Simulation summary

Task: estimate the r2SCAN+rVV10 result for the reaction Zr(dmae)3* + F* → Zr vacancy + ZrF(dmae)3(g) (dmae = 2-dimethylaminoethoxide) at a top Zr atom (originally bonded to 6 F) on (100) face of β-ZrF4 (1.54 nm^2 surface supercell) (remark: not checked against measurements; a state may be metastable).
Answer: ΔE_des of the etch product 4.20 eV

Q: What does rev-vdW-DF2//r2SCAN+rVV10 give for the reaction Pd(OCH3)2* → Pd vacancy + Pd(OCH3)2(g) at a top Pd atom (originally bonded to 4 Cl) on α-PdCl2 (110) surface (1.55 nm^2 surface supercell) (remark: not checked against measurements)?
A: The ΔE_des of the etch product is 4.47 eV.

Task: estimate the ωB97M-V//r2SCAN+rVV10 result for the reaction LaH2* + Cl* → La vacancy + LaH2Cl(g) at a top La atom (originally bonded to 8 Cl) on LaCl3(10-10) (1.96 nm² cell) (remark: not checked against measurements).
Answer: ΔE_des of the etch product 5.63 eV

Task: estimate the r2SCAN+rVV10 result for the reaction Hf(THF)2* + 4 F* → Hf vacancy + HfF4(THF)2(g) at a top Hf atom (originally bonded to 6 F; already out on the surface, 6.3 Å from its lattice site) on m-HfO2(-111) fluorinated to 18.3 F per nm² (rebuilt surface geometry, in-plane cell area 1.31 nm²) (remark: not checked against measurements; the surface has many rebuilt forms, and lower ones may exist; the surface is metastable, as it has a lower form).
Answer: ΔE_des of the etch product 3.99 eV